Simulation summary

decomposition of surface-bound Ru(cyclo-CCH2CH2CHCHCH2CH2CH)(CH2CHCH2)2 to adsorbed Ru(CH2CHCH2)2 and adsorbed cyclo-CCH2CH2CHCHCH2CH2CH on ruthenium (0001) was studied in rev-vdW-DF2 (remark: this method puts whole depositions too far uphill), where its reaction energy with each species adsorbed separately equals -0.56 eV.

A surface Zr atom (bonded to 6 O, and to F of the adsorbate; 0.9 Å below the adsorbate-free surface's top heavy atom; one of 3 alike) beside reacted WF6 (split into F5W (on O and Zr) and F (on Zr)) on clean monoclinic ZrO2(-111) surface (adsorption density 0.75 nm⁻²) was studied in HSE06 ΔSCF on r²SCAN+rVV10 geometries (remark: its lab check passed, but had no case like this; other products may be lower; less sure for a transition metal in a compound), where its Zr 3d5/2 CLS relative to the substrate component equals 0.30 eV.

the gas-phase protolysis MoCp(CO)2(NO) + HCl → MoCl(CO)2(NO) + CpH was studied in ωB97M-V//ωB97X-D3(BJ), where its Eckart tunneling correction factor for the highest transition state at 100 °C equals 1.9, its Eckart tunneling correction factor for the highest transition state at 200 °C equals 1.5, its Eckart tunneling correction factor for the highest transition state at 300 °C equals 1.3 and its Eckart tunneling correction factor for the highest transition state at 400 °C equals 1.2.

Within DFT (PBEsol), halite-type GaN with lutetium replacing 8.33% of the host cations (fully relaxed, single Ga44Lu4N48 SQS) (remark: the same calculation in r2SCAN+rVV10 missed its lab check) is found to have a ΔE relative to wurtzite of 714.3 meV per formula unit.

the reaction MoCp2* → Mo(Cp)* + (Cp)* on Mo/N-terminated β-Mo2N(001) was studied in harmonic transition-state theory on optB88-vdW//rev-vdW-DF2 (remark: the same calculation in rev-vdW-DF2 missed its lab check on barriers), where its log10 of the forward rate constant in s⁻¹ at 200 °C equals 9.0, its log10 of the forward rate constant in s⁻¹ at 300 °C equals 10.0, its log10 of the forward rate constant in s⁻¹ at 400 °C equals 10.6 and its log10 of the reverse rate constant in s⁻¹ at 300 °C, per site at unit coverages equals 8.9.

Within HSE06-D3(BJ)//r²SCAN+rVV10 with a ωB97M-V cluster correction, the etch step (*O)3SiF + CH3F(g) → (*O)2SiF2 + *OCH3 (CH3F breaking the Si-O back bond) on a-SiO2 (4.1 OH/nm²) (Si center, neighbors before reaction F (1.58 Å), O (1.60 Å), O (1.61 Å) and O (1.63 Å), scission of the 1.63 Å bond, 1.45 nm² cell) (remark: r2SCAN+rVV10 missed its lab check on barriers; one patch of a glass that a learned potential made; one site of one small amorphous model; the reference surface relaxed to a lower form; the surface is metastable, as it has a lower form) is found to have an activation barrier relative to the adsorbed reactants of 2.66 eV, an energy of the transition state with respect to the infinitely separated reactants of 2.29 eV, a reverse barrier height of 3.72 eV and an overall activation energy (maximum energy increase from any state to any subsequent state) of 2.66 eV.

Within optB88-vdW//r²SCAN+rVV10, the reaction N-[C6H12BO2]* + MoO2Cl2 → N-MoOCl2(O[C6H12BO2])* at a full inhibitor layer of pinacolborane (bound by HBpin + H* → BC6H12O2* + H2; 1.7 per nm²), less one molecule per cell, on a-Si3N4 with an areal density of 4.3 per nm² for NH2 and 4.3 per nm² for NH (lateral cell area: 1.16 nm²) (remark: not checked against measurements; its edge-sharing tetrahedra may be unusually reactive; one patch of a glass that a learned potential made; the slab has a lower form) is found to have an energy of the transition state with respect to the separated reactants of 0.69 eV, an activation energy from the adsorbed state of 2.19 eV and a final-state energy with products adsorbed, relative to reactants at infinite separation of -1.18 eV.

Within HSE06 ΔSCF on r²SCAN+rVV10 geometries, a surface Hf atom (bonded to 6 O, and to N of the adsorbate; 3.0 Å below the adsorbate-free surface's top heavy atom) beside intact adsorbed aniline on amorphous HfO2 with 6.7 OH per nm² (coverage 0.84 per nm²) (remark: its lab check passed, but had no case like this; one small patch, and a learned potential made the glass; its calibration, in a metal, may not carry over; less sure for a transition metal in a compound) is found to have a Hf 4f7/2 core-level binding energy (CLBE, from the surface's pre-adsorption vacuum level, aligned to one measured peak) of 20.83 eV.

Within HISS, a Si dangling bond (backed by two Si and one O) near the interface of HfO2/SiO2 on Si(001) (0.6 Å into the Si from interface 1, the upper (001) face of Si against SiO2, total charge 0, reaction: Si-Cl + H2O → Si-OH + HCl) (remark: one path at one site in one model; the bonds that change differ from those named; not checked against measurements) is found to have a forward activation energy of 0.44 eV, a reverse reaction barrier of 3.19 eV and an energy change of the reaction (products minus reactants) of -2.75 eV.

The reaction N(g) → N(surface) on N-covered Al(111) at a coverage of 1.2 N atoms/nm², starting from the clean surface (lateral cell area of 0.83 nm²) was studied in r²SCAN+rVV10 (remark: this method missed its lab check; a rebuilt layer, which a real surface needn't reach), where its integral reaction energy at this coverage, averaged from zero coverage equals -6.20 eV.

Within HISS, oxygen vacancy in amorphous In–Ga–O (In:Ga = 2:1) (mean over samples, Fermi level at the conduction band minimum, against ½O2) (remark: a learned potential made the glass; not checked against measurements) is found to have a site-minimum formation energy, charge +2 of 2.09 eV and a site-minimum formation energy, charge 0 of 2.70 eV.

Within r²SCAN ΔSCF, an N atom (bonded to 6 Ti at 2.11 to 2.13 Å; 4.2 Å into the electrode from the electrode's outer plane) in a stack of TiN(001)/a-ZrO2/TiN(001) stack (remark: atoms' shifts narrowly missed their lab check; one small model of the interface; the stack has a lower, rebuilt form) is found to have a N 1s XPS peak position in binding energy (EF = 0, calibrated to one measured peak) of 397.18 eV and a N 1s binding energy shift relative to the average peak position in the electrode interior of 0.02 eV.

A vanadium substitutional on Ti in rutile TiO2 in P4_2/mnm, no. 136 was studied in r²SCAN with HSE06 band edges (remark: this method missed its lab check), where its most positive stable charge state equals 1 e and its q_min (lowest stable charge state) equals -2 e.

An O atom (bonded to 1 Ga and 2 Zn; 3.39 Å from the defect) at interstitial H (charge -1; as H on metal; nearest metals Ga at 1.6 Å, Zn at 2.0 Å, Zn at 2.8 Å, Zn at 2.9 Å and Zn at 3.1 Å) in amorphous Ga-Zn oxide (Ga:Zn = 1:5) was studied in DFT (r2SCAN) (remark: not checked against measurements; a learned potential made the glass; usually not the lowest form at this charge; includes a lasting rearrangement of the glass; without the cell's charged background, about 0.2 eV higher per unit of positive charge; with the core hole its sign may differ), where its initial-state ΔBE(O 1s) vs. the O mean in the defect-free film equals -0.33 eV and its defect-induced initial-state shift in the O 1s binding energy of the same atom equals -0.06 eV.

Within r²SCAN+rVV10, rearranged OH-terminated amorphous Ta2O5 after adsorption of 4.7 HF/nm² (lateral cell area of 1.27 nm²) (remark: a rebuilt layer, which a real surface needn't reach; one patch of a glass that a learned potential made) is found to have a mean Bader charge per added hydrogen atom bonded to 1 O of 0.64 e and a ⟨d(H–O)⟩ for added H bonded to 1 O of 0.975 Å.

Within ωB97X-D3(BJ), gaseous OsMe⁺ (quintet, cation of: methylosmium) is found to have a zero-point energy EZP of 0.944 eV, a lowest normal-mode frequency (harmonic) of 579 cm⁻¹ and a highest harmonic frequency ω_max of 3130 cm⁻¹.

an As dangling bond (backed by one As, one Ga and one In) near the interface of Al2O3 on As-terminated In0.5Ga0.5As(001) (1.4 Å into the In0.5Ga0.5As from interface 2, the lower As-terminated (001) face of In0.5Ga0.5As against Al2O3, total charge 0, reaction: As• + H2 → As-H + H) was studied in hybrid DFT (HSE06) (remark: one path at one site in one model; the dangling bond's spin starts on another atom; the released atom ends up bonded, not free; the end is hardly a minimum; not checked against measurements), where its energy change of the reaction (products minus reactants) equals 0.48 eV.

Within DFT (r2SCAN), an In atom (bonded to 5 O; to 6 O without the defect; 3.33 Å from the defect) at an O vacancy holding one H (charge +1; as H on metal; the missing O was bonded to 2 In and 1 Zn; nearest metals In at 1.9 Å, In at 2.0 Å, In at 3.2 Å, Zn at 3.4 Å and In at 3.4 Å) in low-density a-InGaZnO4 (ρ = 5.53 g/cm³) (remark: not checked against measurements; a learned potential made the glass; includes a lasting rearrangement of the glass; without the cell's charged background, about 0.2 eV higher per unit of positive charge; with the core hole its sign may differ) is found to have an initial-state ΔBE(In 1s) vs. the In mean in the defect-free film of 0.40 eV and a defect-induced initial-state shift in the In 1s binding energy of the same atom of -0.04 eV.

The reaction RuO4 → RuO3* + O* on (110) face of molybdenum with a half monolayer of atomic oxygen adsorbed in threefold hollow positions (2×1 periodicity) (lateral cell area: 1.12 nm²) was studied in optB88-vdW//r²SCAN+rVV10 (remark: not checked against measurements; other bonds change too), where its final-state energy with products adsorbed, relative to reactants at infinite separation equals -6.10 eV.

Within optB88-vdW//r²SCAN+rVV10, the reaction MoO2Cl2 → MoO2Cl* + Cl* at a full inhibitor layer of 3-hexyne (bound by hexyne → C6H9* + ½ H2; 2.7 per nm²), less one molecule per cell, on clean Cu(111) surface (lateral cell area: 1.48 nm²) (remark: not checked against measurements; from a constrained structure, not a true saddle; the inhibitors move aside, over an unknown barrier) is found to have an energy of the transition state with respect to the separated reactants of -1.48 eV and a ΔETS, inhibited minus uninhibited surface, each at its best site of -0.68 eV.

the gas-phase ion-pair formation e⁻ + HfCl(OMe)3 → Hf(OMe)3⁺ + Cl⁻ + e⁻ was studied in B2GP-PLYP-D3(BJ)//ωB97X-D3(BJ) (remark: not checked against measurements), where its minimum energy thermochemically required for the reaction at 0 K equals 7.83 eV.

Within transition-state theory on PBE0-D3(BJ), the gas-phase reaction W(O)HCl3 → WOCl2 + HCl (remark: not checked against measurements; the products need a change of spin) is found to have a log10 k_uni (s⁻¹) in the high-pressure limit at 200 °C of -6.2, a log10 k_uni (s⁻¹) in the high-pressure limit at 300 °C of -2.6 and a log10 k_uni (s⁻¹) in the high-pressure limit at 400 °C of -0.1.

the CH3C(CH)OH adsorbate on Rh(111) was studied in rev-vdW-DF2, where its closest C(ads)–Rh(surf) contact equals 2.00 Å, its closest O(ads)–Rh(surf) contact equals 2.26 Å, its max. C-H bond length (adsorbate) equals 1.12 Å, its longest C-C bond length in the adsorbate equals 1.50 Å, its adsorbate C–O bond length equals 1.43 Å and its adsorbate O–H bond length equals 0.98 Å.

Within detailed balance with unit sticking on r²SCAN+rVV10//rev-vdW-DF2, CH3C(CH2)NH2/θ-CuAl2(001) (Al-terminated) (remark: the same calculation in rev-vdW-DF2 missed its lab check on binding energies) is found to have a base-10 logarithm of the desorption rate constant in s⁻¹ at 200 °C of -2.9, a base-10 logarithm of the desorption rate constant in s⁻¹ at 300 °C of 0.9 and a base-10 logarithm of the desorption rate constant in s⁻¹ at 400 °C of 3.5.